## surface reaction Ir(acac)3(ads) → Ir(acac)2(ads) + acac(ads) on Ir(211) at an initial H coverage of 5.5 nm⁻², 1.82 nm² cell, acac: acetylacetonate
r2SCAN+rVV10//rev-vdW-DF2 results
remark: the same calculation in rev-vdW-DF2 missed its lab check on clean surfaces' barriers; DFT didn't follow the whole path
intrinsic activation energy of the surface step, from the adsorbed reactant: 1.27 eV

## ZrSiO4 (I41/amd), interstitial Mg
DD-RSH-CAM results
remark: the carriers may be the host's own; a lower state may be missing; this method missed its lab check
(+2/+1) defect level above the top of the valence band: 6.16 eV
(+2/+1) defect level below the bottom of the conduction band: 1.84 eV
(+1/0) defect level above the top of the valence band: 6.70 eV
(+1/0) defect level below the bottom of the conduction band: 1.30 eV

## V adatom on free-standing 1L 1H-WSe$_{2}$ with one top-face Se atom exchanged for O
RPBE on r2SCAN+rVV10 geometries results
remark: not checked against measurements; the path crosses beside the opening; from below, a trap on the path costs more to leave; assumes that the spin changes freely
out-of-plane diffusion barrier across the sheet from the top side, from the landing site: 1.31 eV
E$_{b}$(bottom→top) through the sheet, referenced to the landing site: 1.12 eV

## reaction MoCp2Cl2* + SiH3* → MoCp2Cl* + SiH3Cl* on Mo(110)
harmonic transition-state theory on rev-vdW-DF2 results
remark: this method missed its lab check on barriers; an adsorbate's ring lies on the surface, and has nearly left its metal; the barrier may be far too high, as the path may not begin at the reactant's lowest pose; only an estimate, as no saddle converged
log10 k$_{b}$ (s⁻¹ per site, unit coverages) at 300 °C: -21.0

## AlN, substitutional Ti impurity at the Al site adjacent to H in an interstitial position (Ti$_{Al}$–H$_{i}$), charge -1, spin 1/2, about Cs symmetry, nucleus: Al with 4 N at 1.83 to 1.91 Å, 3.17 Å from the atom with the most spin, mean of 2 alike
PBEsol on HSE06 geometries results
spin density integrated over the atom's Voronoi cell: 0.008 electrons

## (110) surface of ZnF$_{2}$ with one extra ZnF$_{2}$ unit, reaction Zn* + F* + CH3OH(g) → Zn(OCH3)* + HF(g) at the added Zn atom (originally bonded to 5 F), 1.65 nm² cell
ωB97M-V//r2SCAN+rVV10 results
remark: not checked against measurements
ΔE$_{uptake}$ of the ligand: 0.08 eV

## SiI3OCH(CH2N(CH3)2)(CH3) adsorbed on Ni/Si-terminated NiSi(111) precovered with 10.4 O per nm², 1.54 nm² cell
r2SCAN+rVV10//rev-vdW-DF2 results
remark: the same calculation in rev-vdW-DF2 missed its lab check on clean surfaces; the surface itself rearranges; the layer rearranges into a lower form than its reference; an adsorbed state may be short-lived; the layer has a lower arrangement that the search missed; may include a further rebuilding of the surface
surface binding energy of the adsorbate, E$_{b}$ (negative if bound): -2.48 eV

## cubic W (Im-3m, no. 229), Nb randomly substituted for W, 25.0 per 100 lattice sites, atoms at rest, averaged over directions
LDA + Kubo-Greenwood on PBEsol geometries results
remark: spin-orbit coupling, which is left out, would probably raise it
residual resistivity ρ$_{0}$: 5.1 micro-ohm cm
residual resistivity per unit defect concentration: 0.20 μΩ cm per % of sites

## GaN, substitutional As impurity at the N site adjacent to a substitutional Sc impurity at the Ga site (As$_{N}$–Sc$_{Ga}$), charge +2, spin 1, about Cs symmetry, nucleus: Ga with 3 N at 1.89 to 1.91 Å and 1 As at 2.41 Å, 2.41 Å from the atom with the most spin, mean of 2 alike
DD-PBE0 on HSE06 geometries results
⁶⁹Ga quadrupole coupling constant: 52.0 MHz
spin density integrated over the atom's Voronoi cell: 0.065 electrons

## amorphous Ga-Zn-O with Ga:Zn = 5:1, O atom (bonded to 3 Ga at 1.84 to 2.10 Å), defect-free, quenched sample 7
HSE06 on r2SCAN geometries results
remark: such values missed their lab check; a learned potential made the glass
¹⁷O quadrupole coupling constant (C_Q): 6.76 MHz

## addition MoO$_{2}$Cl$_{2}$(g) + N$_{2}$H$_{4}$(g) → MoO(NH$_{2}$NH)(OH)Cl$_{2}$(g)
PBE0-D3(BJ)//ωB97X-D3(BJ) results
remark: not checked against measurements
ΔH$_{rxn}$ at 298 K: -48.3 kJ/mol

## R3m InGaZnO$_{4}$ with 2.78% of the O atoms replaced by I (1.4×10²¹ cm⁻³), crystal with Ga and Zn in separate layers, periodic array of neutral dopants, site beside 1 Ga and 3 Zn, at the undoped r2SCAN lattice, no spin-orbit coupling
LAK on r2SCAN geometries results
remark: the same calculation in HSE06 missed its lab check
m*$_{e}$,opt: 0.466 mₑ
Drude plasma frequency: 2.01 eV

## interstitial Sb in amorphous Ta$_{50}$C$_{25}$N$_{25}$, relaxed from the largest voids, mean over sites
DFT (r2SCAN) results
remark: not checked against measurements; a learned potential made the glass
formation energy in the Sb-rich limit (bulk Sb reference): 2.23 eV

## the gas-phase protolysis RuOF4 + HBr → RuOBrF3 + HF
ωB97M-V//ωB97X-D3(BJ) results
remark: this method missed its lab check on transition metals' reaction enthalpies
ΔH$_{rxn}$ at 298 K: -52.8 kJ/mol
ΔG$_{rxn}$ (100 °C, 1 bar): -55.8 kJ/mol
ΔG$_{rxn}$ (200 °C, 1 bar): -56.6 kJ/mol
ΔG$_{rxn}$ (300 °C, 1 bar): -57.5 kJ/mol
ΔG$_{rxn}$ (400 °C, 1 bar): -58.3 kJ/mol

## hexagonal La2O3 (P-3m1), Al on La's site next to a vacancy of La, charge -3, C1 but nearly Cs symmetry, local vibrational mode: the highest of 4
DFT (r2SCAN) results
KE(defect Al)/KE(mode): 0.45
mode kinetic energy fraction on O at 1.78 Å from the defect's Al: 0.27
mode kinetic energy fraction on O at 1.79 Å from the defect's Al: 0.18
mode kinetic energy fraction on O at 1.81 Å from the defect's Al: 0.03
angle between the c axis and the displacement of the defect Al atom: 46 °

## SiH3(NiPr2) adsorbed on hydroxylated monoclinic HfO2(001), with 7.6 bridging OH per nm², coverage 0.95 per nm², intact
rev-vdW-DF2//r2SCAN+rVV10 results
remark: not checked against measurements
adsorption energy, negative when adsorption is favourable: -0.79 eV